r²SCAN+rVV10 gives tetragonal (P42/nmc) ZrO2 with Y on 6.25% of the cation sites and compensating vacancies on 1.56% of the O sites (clamped to the polar phase's (111) plane at +1% biaxial strain, in its own lowest orientation, one quasi-random Zr30Y2O63 cell) (remark: not checked against measurements) a mean optical permittivity of 5.00. LDA gives tetragonal (P42/nmc) ZrO2 with Gd on 6.25% of the cation sites and compensating vacancies on 1.56% of the O sites (clamped to the polar phase's (111) plane at -1% biaxial strain, in its own lowest orientation, one quasi-random Zr30Gd2O63 cell) (remark: not checked against measurements) a mean optical permittivity of 5.53. r2SCAN gives monoclinic HfO$_2$, space group P21/c, with Ge substituted on 18.8% of the cation sublattice (stress-free, Hf$_{26}$Ge$_6$O$_{64}$ SQS supercell, one configuration) (remark: not checked against measurements; the monoclinic phase is strongly distorted) a mean optical permittivity of 4.47. LDA gives HfO$_2$ with the monoclinic P21/c structure and dual cation substitution by Sc (6.25%) and W (3.12%) (stress-free, Hf$_{29}$Sc$_2$WO$_{64}$ SQS supercell, one configuration) (remark: not checked against measurements) a mean optical permittivity of 5.09. r²SCAN+rVV10 gives Pca2_1 ZrO$_2$:(Y,Si) with 6.25% Y and 3.12% Si on the cation sublattice and 1.56% charge-compensating V_O on the O sublattice (stress-free, Zr$_{29}$Y$_2$SiO$_{63}$ SQS supercell, one configuration) (remark: not checked against measurements) a mean optical permittivity of 4.91. LDA predicts that (Ba, Ta)-codoped t-ZrO$_2$ (P42/nmc) with dopants on 3.12% and 6.25% of cation sites, respectively (stress-free, Zr$_{29}$Ta$_2$BaO$_{64}$ SQS supercell, one configuration) (remark: not checked against measurements) has a mean optical permittivity of 5.58. HSE06 gives P21/c ZrO$_2$ co-doped with 6.25% Y and 3.12% Ce on the cation sublattice, charge-compensated by vacancies on 1.56% of O sites (stress-free, Zr$_{29}$Y$_2$CeO$_{63}$ SQS supercell, one configuration) (remark: not checked against measurements) a mean optical permittivity of 4.48. PBEsol gives Ge-doped tetragonal ZrO$_2$ (P42/nmc) with 6.25% of the cation sites substituted (film constrained in plane to the (111) net of the polar phase, biaxially strained by +1%, own lowest-energy orientation, alloy modeled by one Zr$_{30}$Ge$_2$O$_{64}$ SQS) (remark: not checked against measurements) a mean optical permittivity of 5.48. LDA gives Pca2_1 Hf$_{0.5}$Zr$_{0.5}$O$_2$:(La,Sc) with 6.25% La and 6.25% Sc on the cation sublattice and 3.12% charge-compensating V_O on the O sublattice (stress-free, Hf$_{14}$Zr$_{14}$La$_2$Sc$_2$O$_{62}$ SQS supercell, one configuration) (remark: not checked against measurements; the polar phase is strongly distorted) a mean optical permittivity of 5.24. HSE06 predicts that 6.25 cat.% Sr-doped monoclinic (P21/c) ZrO$_2$ with charge-compensating vacancies on 3.12% of the oxygen sites and the dopants filling consecutive cation planes perpendicular to the c axis of the polar phase (σ = 0, Zr$_{30}$Sr$_2$O$_{62}$ supercell) (remark: not checked against measurements) has a mean optical permittivity of 4.40. LDA predicts that tetragonal (P42/nmc) HfO2 with La on 6.25% of the cation sites and compensating vacancies on 1.56% of the O sites (clamped to the polar phase's (001) plane at -2% biaxial strain, in its own lowest orientation, one quasi-random Hf30La2O63 cell) (remark: not checked against measurements; the tetragonal cell is distorted, and is tetragonal only on average) has a mean optical permittivity of 5.14. HSE06 predicts that ZrO$_2$ with the monoclinic P21/c structure and dual cation substitution by Gd (6.25%) and Ta (6.25%) (stress-free, Zr$_{28}$Gd$_2$Ta$_2$O$_{64}$ SQS supercell, one configuration) (remark: not checked against measurements) has a mean optical permittivity of 4.52. r2SCAN predicts that yttrium-doped tetragonal Hf$_{0.5}$Zr$_{0.5}$O$_2$ (space group P42/nmc) with Y on 6.25% of its cation sites and compensating vacancies on 1.56% of its O sites (film constrained in plane to the (111) net of the polar phase, biaxially strained by +2%, own lowest-energy orientation, alloy modeled by one Hf$_{15}$Zr$_{15}$Y$_2$O$_{63}$ SQS) (remark: not checked against measurements; the tetragonal cell is distorted, and is tetragonal only on average) has a mean optical permittivity of 4.79. PBEsol predicts that Hf$_{0.5}$Zr$_{0.5}$O$_2$ with the monoclinic P21/c structure and dual cation substitution by Al (12.5%) and W (6.25%) (stress-free, Hf$_{13}$Zr$_{13}$Al$_4$W$_2$O$_{64}$ SQS supercell, one configuration) (remark: not checked against measurements) has a mean optical permittivity of 5.09. LDA predicts that monoclinic HfO$_2$, space group P21/c, with Sn substituted on 6.25% of the cation sublattice (stress-free, Hf$_{30}$Sn$_2$O$_{64}$ SQS supercell, one configuration) (remark: not checked against measurements) has a mean optical permittivity of 4.98. r²SCAN+rVV10 predicts that tetragonal (P42/nmc) Hf$_{0.5}$Zr$_{0.5}$O$_2$ doped with Si on 3.12% of the cation sites, plus uncompensated vacancies on 3.12% of the O sites (stress-free, Zr$_{16}$Hf$_{15}$SiO$_{62}$ SQS supercell, one configuration) (remark: not checked against measurements) has a mean optical permittivity of 5.32. LDA gives scandium-doped tetragonal ZrO$_2$ (space group P42/nmc) with Sc on 6.25% of its cation sites and compensating vacancies on 1.56% of its O sites (film constrained in plane to the (111) net of the polar phase, biaxially strained by -2%, own lowest-energy orientation, alloy modeled by one Zr$_{30}$Sc$_2$O$_{63}$ SQS) (remark: not checked against measurements) a mean optical permittivity of 5.55. PBEsol gives Pca2_1 Hf$_{0.5}$Zr$_{0.5}$O$_2$:(Gd,Ge) with 12.5% Gd and 6.25% Ge on the cation sublattice and 3.12% charge-compensating V_O on the O sublattice (stress-free, Hf$_{13}$Zr$_{13}$Gd$_4$Ge$_2$O$_{62}$ SQS supercell, one configuration) (remark: not checked against measurements) a mean optical permittivity of 5.13. r²SCAN+rVV10 gives ZrO$_2$ with the monoclinic P21/c structure and dual cation substitution by Lu (6.25%) and Nb (6.25%) (stress-free, Zr$_{28}$Lu$_2$Nb$_2$O$_{64}$ SQS supercell, one configuration) (remark: not checked against measurements) a mean optical permittivity of 4.95. LDA gives yttrium-doped tetragonal Hf$_{0.5}$Zr$_{0.5}$O$_2$ (space group P42/nmc) with Y on 12.5% of its cation sites and compensating vacancies on 3.12% of its O sites (film constrained in plane to the (001) net of the polar phase, biaxially strained by 0%, own lowest-energy orientation, alloy modeled by one Hf$_{14}$Zr$_{14}$Y$_4$O$_{62}$ SQS) (remark: not checked against measurements; the tetragonal cell is distorted, and is tetragonal only on average) a mean optical permittivity of 5.18. r2SCAN predicts that vacancy-compensated Ni-doped Pca2₁ ZrO$_2$, Ni on 3.12% of cation sites and vacancies on 1.56% of O sites (stress-free, Zr$_{31}$NiO$_{63}$ SQS supercell, one configuration) (remark: not checked against measurements) has a mean optical permittivity of 5.00. r²SCAN+rVV10 gives polar orthorhombic (Pca21) HfO2 with Sc on 3.12% of the cation sites and H on 1.56% of the anion sites (stress-free, one quasi-random Hf31ScO63H cell) (remark: not checked against measurements) a mean optical permittivity of 4.74. r²SCAN+rVV10 gives tetragonal (P42/nmc) Hf0.5Zr0.5O2 with La on 6.25% of the cation sites and Ta on 6.25% of the cation sites (stress-free, one quasi-random Hf14Zr14La2Ta2O64 cell) (remark: not checked against measurements) a mean optical permittivity of 4.94. LDA predicts that manganese-doped tetragonal Hf$_{0.5}$Zr$_{0.5}$O$_2$ (space group P42/nmc) with Mn on 6.25% of its cation sites and compensating vacancies on 3.12% of its O sites (stress-free, Hf$_{15}$Zr$_{15}$Mn$_2$O$_{62}$ SQS supercell, one configuration) (remark: not checked against measurements) has a mean optical permittivity of 5.43.